DFT results

When the point defect Au_i^{0} in Au4 Th3 in R-3 (supercell of 28 atoms, under gold-rich conditions) is calculated with GGA-PBEsol, the E_f is 1.01 eV.
We ran PBE+D3(BJ) on the point defect V_Sn^{0} in α-tin(II) oxide in P4/nmm (biaxially strained by +0.5% in the (001) plane, supercell of 32 atoms, oxygen-rich) and found that its E_f is -0.51 eV.
We ran r²SCAN on a neutral In vacancy (next to 2 As and 2 P) in In4P2AsSb in Amm2 (32-atom cell, from the pure elements) and found that its E_f is 4.02 eV.
When the point defect V_Si^{0} (site 1 of 7) in C1 Si7 Sn2 in P1 (30-atom supercell, referenced to the pure elements) is calculated with GGA-PBEsol, the E_f is 1.53 eV.
We ran SevenNet-l3i5 (machine-learned potential) on the point defect V_Ti^{0} (next to 6 N) in C1 N3 Ti2 Zr2 in R3m (32-atom supercell, referenced to the pure elements) and found that its E_f is 3.63 eV.
We ran DFT-LDA on a neutral Pd-on-Se antisite in PdSeS in P21/c (24-atom cell, from the pure elements) (remark: doubtful: it includes the strain energy of another functional's geometry) and found that its E_f is 1.85 eV.
When the point defect Cu_i^{0} in diamond-cubic germanium (32-atom supercell, referenced to the pure elements) is calculated with GGA-PBE (remark: doubtful), the E_f is 1.63 eV.
When the point defect S_W^{0} in Nb1 S3 Se1 W1 in P3m1 (24-atom supercell, referenced to the pure elements) is calculated with PBE+D3(BJ), the E_f is 5.25 eV.
We ran GGA-PBE on a neutral Zn vacancy in CdZnSSe in P3m1 (under -1.5% of biaxial strain in the (0001) plane (on the ordered crystal's own axes), 36-atom cell, from the pure elements) (remark: doubtful: it includes the strain energy of another functional's geometry) and found that its E_f is 2.15 eV.
When the point defect V_W^{0} (site 1 of 2) in Mo1 S8 W3 in Imm2 (24-atom supercell, referenced to the pure elements) is calculated with PBE+D3(BJ), the E_f is 6.17 eV.
We ran MACE-MPA-0 (machine-learned potential) on the point defect V_Si^{0} (next to 5 Co, 2 Ir and 6 Si) in Co3 Ir1 Si4 in R3 (32-atom supercell, referenced to the pure elements) and found that its E_f is 1.58 eV.
We ran GGA-PBEsol on a neutral O vacancy (site 3 of 4) in ZrTiO4 in P21/m (24-atom cell, from the pure elements) and found that its E_f is 5.38 eV.
When the point defect S_Hf^{0} in a sheet of hafnium(IV) sulfide (HfS2) (supercell of 36 atoms, under hafnium-rich conditions) is calculated with GGA-PBE (remark: doubtful: it includes the strain energy of another functional's geometry), the E_f is 6.88 eV.
We ran GGA-PBE on the point defect V_Ge^{0} in rutile germanium(IV) oxide (biaxially strained by -2% in the (001) plane, supercell of 24 atoms, germanium-rich) and found that its E_f is 10.90 eV.
We ran PET-OMAD-S (machine-learned potential) on the point defect V_Cu^{0} in infinite-layer CaCuO2 (32-atom supercell, referenced to the pure elements) and found that its E_f is 1.27 eV.
When the point defect O_i^{0} in Mn5 O8 in C2/m (supercell of 26 atoms, under manganese-rich conditions) is calculated with GGA-PBE (remark: doubtful: this method may have relaxed the cell to another structure than the given one), the E_f is 4.84 eV.
We ran GGA-PBEsol on a neutral Nb vacancy in WC-type NbN in P-6m2 (36-atom cell, Nb-rich) and found that its E_f is 3.77 eV.
When the point defect V_Zn^{0} (site 2 of 4) in Cd1 S1 Se4 Zn4 in Cm (30-atom supercell, referenced to the pure elements) is calculated with GGA-PBEsol, the E_f is 3.19 eV.
We ran PBE+D3 on the point defect Ge_Sn^{0} (site 2 of 2) in Ge1 O8 Sn3 in Immm (24-atom supercell, referenced to the pure elements) (remark: doubtful: it includes the strain energy of another functional's geometry) and found that its E_f is 0.30 eV.
We ran GGA-PBEsol on the point defect V_O^{0} (site 4 of 6) in La2 Lu1 O6 Sc1 in Pm (30-atom supercell, referenced to the pure elements) and found that its E_f is 6.23 eV.
We ran GGA-PBEsol on the point defect V_Cd^{0} in a sheet of cadmium dichloride (CdCl2) (supercell of 36 atoms, under cadmium-rich conditions) and found that its E_f is 5.88 eV.
When the point defect V_Cd^{0} in Cd1 Mg1 Te3 Zn1 in P3m1 (24-atom supercell, referenced to the pure elements) is calculated with MACE-MPA-0 (machine-learned potential), the E_f is 1.74 eV.
When a neutral Au-on-Al antisite (site 2 of 3) in BaTaAu4Al4 in P4mm (30-atom cell, from the pure elements) is calculated with vdW-DF-C09 (remark: doubtful: it includes the strain energy of another functional's geometry), the E_f is 0.52 eV.
When the point defect Co_Ni^{0} in Co1 Ni1 in R-3m (supercell of 32 atoms, under nickel-rich conditions) is calculated with MACE-MPA-0 (machine-learned potential), the E_f is -0.07 eV.
When the point defect V_Zr^{0} in Al2 Hf1 Ni2 Zr1 in P-62m (36-atom supercell, referenced to the pure elements) is calculated with GGA-PBE (remark: doubtful: it includes the strain energy of another functional's geometry), the E_f is 3.29 eV.
When the point defect V_As^{0} in Al2 As2 Ga3 Sb3 in Cm (30-atom supercell, referenced to the pure elements) is calculated with GGA-PBE (remark: doubtful: it includes the strain energy of another functional's geometry), the E_f is 2.53 eV.
We ran revTPSS on the point defect Se_S^{0} (site 3 of 6) in S3 Se1 Sn2 in P3m1 (36-atom supercell, referenced to the pure elements) (remark: doubtful: it includes the strain energy of another functional's geometry) and found that its E_f is 0.10 eV.
When the point defect V_La^{0} in hexagonal lanthanum sesquioxide in P-3m1 (biaxially strained by +2% in the (0001) plane, supercell of 30 atoms, oxygen-rich) is calculated with GGA-PBE (remark: doubtful), the E_f is 3.27 eV.
We ran GGA-PBEsol on a neutral Sn vacancy in SiSn in F-43m (32-atom cell, Sn-rich) (remark: doubtful) and found that its E_f is 3.50 eV.
We ran GGA-PBE on the point defect Sb_Al^{0} in Al1 Ga1 P1 Sb1 in R3m (28-atom supercell, referenced to the pure elements) (remark: doubtful: it includes the strain energy of another functional's geometry) and found that its E_f is 2.31 eV.
We ran GGA-PBEsol on the point defect Cd_i^{0} in Ruddlesden-Popper rubidium tetrachlorocadmate (35-atom supercell, referenced to the pure elements) and found that its E_f is 1.33 eV.
When the point defect Ta_Sc^{0} in scandium orthotantalate (ScTaO4) in Cmmm (24-atom supercell, referenced to the pure elements) is calculated with r²SCAN (remark: doubtful: it includes the strain energy of another functional's geometry), the E_f is 3.67 eV.